Simulation summary

- Si4C (I41/amd): r²SCAN a-axis length 3.522 Å, c-axis lattice parameter 25.41 Å, theoretical density 2.620 g cm⁻³, average distance from each atom to its closest neighbor 2.123 Å, shortest interatomic contact 2.026 Å
- Ga6AlAs7 (R3): r²SCAN a-axis length 10.61 Å, c-axis lattice parameter 9.817 Å
- RbScPo2 (R-3m, #166): HSE a-axis length 4.431 Å, c-axis lattice parameter 25.98 Å, theoretical density 6.185 g cm⁻³, average distance from each atom to its closest neighbor 3.210 Å, average bond length from Sc to its 6 closest atoms 3.047 Å
- MgLa14Bi (P4/mmm, #123): r²SCAN a-axis length 7.244 Å, c-axis lattice parameter 10.68 Å
- Ta3NbMo4 (P4/mmm, #123), vanadium substitutional on niobium, 1-in-4 replacement: r²SCAN a-axis length 4.537 Å, c-axis lattice parameter 6.417 Å, average distance from the impurity site to the 8 nearest atoms 2.749 Å, volumetric strain based on volume per atom -0.811 %
- YScCSe (P-3m1, #164), germanium substitutional on carbon (GeC) (next to 6 Sc), 1-in-8 replacement: r²SCAN a-axis length 3.697 Å, c-axis lattice parameter 12.84 Å, average distance from the impurity site to the 6 nearest atoms 2.609 Å, volumetric strain based on volume per atom 3.356 %
- Fe6CoPd3Ni2 (P4mm, #99): r²SCAN a-axis length 2.682 Å, c-axis lattice parameter 20.94 Å
- dicesium uranium hexabromide (Fm-3m, #225), gadolinium substitutional on uranium (GdU), 1-in-4 replacement: GGA-PBEsol a-axis length 11.00 Å, average distance from the impurity site to the 6 nearest atoms 2.792 Å, volumetric strain based on volume per atom 0.051 %
- copper germanium sulphide (Imm2, #44), bismuth substitutional on copper (BiCu), 1-in-10 replacement: r²SCAN a-axis length 3.947 Å, b-axis length 11.18 Å, c-axis lattice parameter 5.222 Å, average distance from the impurity site to the 4 nearest atoms 2.740 Å, volumetric strain based on volume per atom 4.933 %
- PdAgZn2 (Fm-3m, #225), platinum substitutional on palladium (PtPd), 1-in-8 replacement: r²SCAN a-axis length 6.169 Å, average distance from the impurity site to the 8 nearest atoms 2.664 Å, volumetric strain based on volume per atom 0.079 %
- NbPd6Cu (P4/mmm, #123): r²SCAN a-axis length 3.909 Å, c-axis lattice parameter 7.721 Å
- SbGaSe2Te, isolated sheet: GGA-PBEsol a-axis length 3.909 Å, b-axis length 6.957 Å, thickness excluding van der Waals radii 7.314 Å
- CoNiCu3Al5 (P4mm, #99): r²SCAN a-axis length 2.907 Å, c-axis lattice parameter 14.62 Å, theoretical density 5.956 g cm⁻³, average distance from each atom to its closest neighbor 2.501 Å, shortest interatomic contact 2.452 Å
- baddeleyite-type titanium(IV) oxide (P21/c, #14), indium substitutional on titanium (InTi), 1-in-8 replacement: r²SCAN a-axis length 4.878 Å, b-axis length 4.900 Å, c-axis lattice parameter 5.102 Å, average distance from the impurity site to the 7 nearest atoms 2.169 Å, volumetric strain based on volume per atom 3.624 %
- TmPtSb (F-43m, #216), zirconium substitutional on thulium (ZrTm), 1-in-8 replacement: GGA-PBEsol a-axis length 6.500 Å, average distance from the impurity site to the 4 nearest atoms 2.677 Å, volumetric strain based on volume per atom -0.978 %
- La2MnRh3Sb4 (C222, #21), cobalt substitutional on rhodium (CoRh) (5-fold site), 1-in-9 replacement: r²SCAN a-axis length 6.435 Å, b-axis length 6.445 Å, c-axis lattice parameter 10.62 Å, average distance from the impurity site to the 5 nearest atoms 2.508 Å, volumetric strain based on volume per atom -0.927 %